We ran rev-vdW-DF2 on the band of the Ge-Cl stretch of Cl bonded to Ge (one mode per cell) at the reacting site before the step GeH4(g) + Cl* → GeH3* + HCl(g) (at a surface Ge atom next to Si) on chlorine-covered 2×1 silicon (001) surface (2.4 nm² per periodic cell) and found that its mean length of the stretching bonds is 2.183 Å.
We ran DFT (PBEsol) on the band of the Si-O stretch of OH bonded to Hf and Si (mixed with the motion of the slab's own bonds; one mode per cell) at the reacting site before the step Hf-O-H* + SiH3(NiPr2) → Hf-O-SiH3* + HNiPr2 (earlier: HfCl4 binds at O-H and loses Cl as HCl, then H2O replaces the grafted group's Cl with OH, releasing HCl (three times)) on low-cristobalite SiO2(101) (single-silanol coverage: 4.9 nm⁻²) (1.6 nm² per periodic cell) and found that its mean length of the stretching bonds is 1.679 Å.